Simulation summary

Task: estimate the r²SCAN result for a (010)-oriented surface of LaScNiS3 in #11 (7.5 Å thick film).
Answer: average nearest-neighbor distance ⟨dNN⟩ 2.390 Å, extent of the slab's atomic coordinates along the surface normal 6.590 Å and shortest interatomic distance 2.198 Å